Simulation summary

crystal  space group  system  theory  remark  result
Bi4GeS7  Cm  -  HSE06 + spin-orbit coupling  -  smallest principal value of intrinsic σ/τ at room temperature 1.4e-05 ×10¹⁸ per Ω m s; smallest principal value of intrinsic σ/τ at 600 K 0.0082 ×10¹⁸ per Ω m s; smallest principal value of intrinsic σ/τ at 900 K 0.080 ×10¹⁸ per Ω m s
BaCoO2  P3121  -  r2SCAN+U  -  rms displacement of Ba along c at 298 K 0.097 angstrom; square root of the mean-square displacement (MSD) of Ba along an axis normal to c at 298 K 0.102 angstrom; rms displacement of Co along c at 298 K 0.089 angstrom; square root of the mean-square displacement (MSD) of Co along an axis normal to c at 298 K 0.087 angstrom; rms displacement of O along c at 298 K 0.111 angstrom; square root of the mean-square displacement (MSD) of O along an axis normal to c at 298 K 0.115 angstrom
Tl₂Pt₂O₇ pyrochlore  -  -  r2SCAN meta-GGA  -  Tl-projected mean phonon frequency 106 cm⁻¹; Pt-projected mean phonon frequency 207 cm⁻¹; O-projected mean phonon frequency 479 cm⁻¹
orthorhombic Ir₂S₃ (diiridium trisulfide)  Pbcn  at 600 kelvin  r2SCAN meta-GGA  -  phonon frequency below which 50% of the heat is carried 82 cm⁻¹; phonon frequency below which 90% of the heat is carried 131 cm⁻¹
trigonal Li₂GeF₆ (lithium hexafluorogermanate)  P321  -  r2SCAN meta-GGA  without LO-TO splitting  highest optical phonon frequency at Γ 647 cm⁻¹
orthorhombic Ba₂Ge₅N₈  Pmn2₁  mobile holes (h⁺)  HSE06 + spin-orbit coupling  -  max. power factor/τ (T = 300 K) 23 ×10¹⁰ W/(m K² s); max. power factor/τ (T = 600 K) 31 ×10¹⁰ W/(m K² s); max. power factor/τ (T = 900 K) 35 ×10¹⁰ W/(m K² s)
hexagonal Ba₂Mn₂Bi₂O  P6₃/mmc  -  r2SCAN+rVV10  -  percent change in lattice parameter a per 1% change in volume 0.28; percent change in lattice parameter c per 1% change in volume 0.43
tetragonal YCo₂Si₂  I4/mmm  -  r2SCAN meta-GGA  -  energy below which phonons contribute half of the electrical resistivity at 77 K 19 meV
SrWN3  C2/m  at 600 K  r2SCAN meta-GGA  -  median MFP of heat-carrying phonons 17 nm; median velocity of the phonons responsible for heat conduction 2.5 km/s; median τ of heat-carrying phonons 5.8 ps
PdSiSe3  C2/m  -  r2SCAN and r2SCAN+rVV10  -  wavenumber of the highest-lying longitudinal polar phonon 467 cm⁻¹
cubic SrRh₄As₁₂  Im3̄  -  r2SCAN meta-GGA  -  ħΩ_p 2.2 eV; root-mean-square Fermi velocity 0.26 ×10⁶ m/s; density of states at the Fermi level for both spins 0.52 per eV per atom; electron-phonon coupling strength 0.69; electron-phonon coupling parameter for transport 0.65; λtr-weighted median phonon energy 18 meV
orthorhombic MgW₂O₆  Pmn2₁  -  r2SCAN+U  -  Mg-projected mean phonon frequency 278 cm⁻¹; W-projected mean phonon frequency 187 cm⁻¹; O-projected mean phonon frequency 445 cm⁻¹
pseudolyonsite (copper(II) orthovanadate)  -  at 300 kelvin  r2SCAN meta-GGA  -  median MFP of heat-carrying phonons 49 nm; median velocity of the phonons responsible for heat conduction 3.2 km/s; median τ of heat-carrying phonons 14 ps
tetragonal Ba₈Zr₃Sb₄O₂₄  I4/mmm  at 300 kelvin  r2SCAN meta-GGA  -  lattice thermal conductivity 4.0 W/(m·K); lattice thermal conductivity κ_pure of isotopically pure material 4.0 W/(m·K); lattice thermal conductivity at a grain size of 100 nm 2.8 W/(m·K); lattice thermal diffusivity (D_lat) 1.7 mm²/s; CV per unit volume 2.30 MJ/(m³ K); Cv-weighted anharmonic phonon linewidth as % of frequency 1.9
orthorhombic AgSb₅O₁₃  Cmcm  at 600 kelvin  r2SCAN meta-GGA  -  phonon frequency below which 50% of the heat is carried 101 cm⁻¹; phonon frequency below which 90% of the heat is carried 315 cm⁻¹
tetragonal K₂RaSnTe₄  I4̄2m  -  r2SCAN+rVV10  -  Sn–Te nearest-neighbor distance 2.79 angstrom; K–Te nearest-neighbor distance 3.44 angstrom; Ra–Te nearest-neighbor distance 3.53 angstrom